When MgTiO3 (magnesium titanate) (C2/m, No. 12) (+3% biaxial strain parallel to (001)) is calculated with GGA-PBEsol, the hole effective mass mh* harmonically averaged over directions is 2.971 m0, the strain energy is 14.35 meV/atom and the mean in-plane normal stress in the tension-positive convention is 6.863 GPa.
When Cd3SSe2 (R3, No. 146) (+3% biaxial strain parallel to (0001)) is calculated with GLLB-SC, the hole effective mass mh* harmonically averaged over directions is 0.320 m0.
When 6H-silicon carbide is calculated with GFN1-xTB (tight binding), the hole effective mass mh* harmonically averaged over directions is 0.887 m0. In experiments on it, the hole mass is 1 m_e (6H, p-type, Hall measurements).
We ran GGA-PBEsol on NbTaLi2O6 (C2, No. 5) (+1% biaxial strain parallel to (100)) (remark: doubtful) and found that its hole effective mass mh* harmonically averaged over directions is 1.468 m0.